Computed values

Formula; Symmetry; Theory; Remark; Result
InLuTe; P4/nmm; r2SCAN+rVV10; the magnetic order is undecided; "maximum local moment m_max 0.05 μ_B; μ_0M_s 0.03 T; spin polarization ratio at the Fermi energy (absolute value) 10 %"
TlCuMnS2; I-4m2; r2SCAN meta-GGA; -; conduction-band effective mass 0.39 m_0
Cu2Si2Th; I4/mmm; r2SCAN meta-GGA; -; volume per atom 16.5 Å³ per atom
F6TiTl2; P-3m1; r2SCAN meta-GGA; -; E_form -3.00 eV per atom
PdBi; P63/mmc; r2SCAN, from the optical spectrum; -; intraband plasma energy ħω_p 7.04 eV
Cu4NiY; P-6m2; r2SCAN+rVV10; -; volume per atom 14.0 Å³ per atom
BCTa2; Cmcm; r2SCAN meta-GGA; -; "density 14.11 g/cm^3; energy relative to competing phases 46 meV atom⁻¹; cohesive energy per atom 8.17 eV per atom; N(E_F) 0.33 per eV per atom"
ThCr2Si2-type Ir2Si2Y; -; DFT (PBEsol); -; resistivity ρ at 300 K 17.5 μΩ-cm